diamond cubic Si [Fd-3m], interstitial Rh, charge 0, spin 1/2, about C2v symmetry, nucleus: Rh with 10 Si at 2.41 to 2.89 Å, part of the defect and with the most spin; PBEsol on HSE06 geometries (remark: not a gapped ground state in this method; sensitive to the k-mesh); net spin within the atom's Voronoi cell: 0.257 electrons